Simulation summary

According to PBE+U, BaCuMnF₆ (space group #163) has a net magnetization of 0.4 μ_B/atom.

At the MACE-MPA-0 (machine-learned potential) level, W₂TiMoO₈ (space group #8) (remark: doubtful: it relaxed to a cell whose proportions differ from the given one's by over 8%) shows a lowest zone-center optical phonon frequency (negative if imaginary) of -79.11 cm⁻¹.

At the r²SCAN level, Mg4ZnO5 (space group R-3m) (+3% biaxial strain in the (10-10) plane) shows an electron effective mass m* of 0.38 m_e.

According to r²SCAN, NbSiC₂ (space group #186) (at 16 GPa) has a V/N of 11 Å^3/atom.

At the r²SCAN level, W₃MoSe₈ (space group #44) (+3% uniaxial strain along [001]) shows a harmonic mean of the directional hole effective masses of 0.820 m_e.

According to PBE+D3(BJ), 3C-GeC (+3.6% uniaxial strain along [111]) has a V/N of 12 Å^3/atom.

At the GGA-PBEsol level, InGaNAs (space group #156) (+1.2% uniaxial strain along [11-20]) shows an a of 3.743 Å, a lattice parameter c of 12.42 Å, a calculated density of 5.979 g/cm³, an average nearest-neighbor distance of 2.193 Å, a d_min(As–first shell) of 2.363 Å and a maximum distance from As to its first-shell neighbors of 2.671 Å.

According to SevenNet-0 (machine-learned potential), In₂AlGaO₆ (space group #8) (-4.5% biaxial strain in the (100) plane) has a V/N of 12 Å^3/atom.

According to GW (G0W0@PBE), TlPbI₃ (space group #221) has a calculated Eg^dir of 1.946 eV. Experiment gives TlPbI3 (Cmcm) a band gap of 2.3 eV.

At the optB86b-vdW level, In₂PSb (space group #160) (remark: doubtful) shows an electronic density of states near the Fermi level (within about 0.2 eV) of 0.048 states/eV per atom.

At the PBE+U level, Pb3Mn2Ge4O14 (space group P321) shows an a of 8.796 Å and a lattice parameter c of 4.859 Å.

According to GGA-PBE, ilmenite NiTiO₃ (-1.2% biaxial strain in the (0001) plane) has an εzz (z normal to the (0001) plane) of 1.091 %.

According to optB88-vdW, CdI2-type HfSe₂ (+3% biaxial strain in the (0001) plane, other dimensions held) has a strain-induced change in total energy of 18.66 meV/atom and an avg. in-plane stress (+ = tension) of 3.711 GPa.

According to PET-OMat-S (machine-learned potential), Cd₃Hg₂S₂Te₃ (space group #8) (+3% biaxial strain in the (001) plane, other dimensions held) has a strain-induced change in total energy of 14.22 meV/atom and an avg. in-plane stress (+ = tension) of 2.191 GPa.

At the PET-OMAD-S (machine-learned potential) level, ScAlN₂ (space group #164) (+1.5% biaxial strain in the (0001) plane) shows a strain-induced change in total energy of 7.203 meV/atom and an avg. in-plane stress (+ = tension) of 7.756 GPa.

According to SevenNet-0 (machine-learned potential), MgHg₇O₈ (space group #156) has a lowest zone-center optical phonon frequency (negative if imaginary) of 11.01 cm⁻¹.